Simulation summary

tetragonal C1 Sc5 Se4 (space group I4/mmm); r²SCAN; absorption cross section per unit volume of a small sphere in water from 400 to 700 nm: 12 μm²/μm³; absorption cross section per unit volume of a small sphere in water from 700 to 1350 nm: 18 μm²/μm³
tetragonal Br5 Cs1 In2 Zn1 (space group I4/mcm); r²SCAN+rVV10; calculated energy gap: 2.70 eV
orthorhombic B2 Ge2 O8 Sr1 (space group Pnma); r²SCAN; effective electron mass in the b direction: 0.51 m₀; electron effective mass along c: 0.53 m₀; a-axis electron effective mass: 0.57 m₀
rhombohedral RbCmO₂ (space group R-3m); r²SCAN; magnitude of the O quadrupole coupling constant: 0.064 MHz; position of the highest-frequency peak in the oxygen NQR spectrum: 0.019 MHz
cubic Dy1 K2 O6 Pu1 (space group Fm-3m); HSE (remark: 4f levels left out); calculated energy gap: 3.17 eV
monoclinic Ce2 Rb3 S6 Sr1 (space group C2/m); r²SCAN+rVV10; net magnetic moment μ: 0.00 μB/atom
tetragonal F1 O1 Ru1 (space group P4₂/m); r²SCAN; bulk modulus: 178 GPa
tetragonal Ca1 In2 Sb1 (space group I-4m2); r²SCAN+rVV10; worst-axis resistivity scaling figure of merit ρ0 × λ: 20.2 ×10⁻¹⁶ Ω m²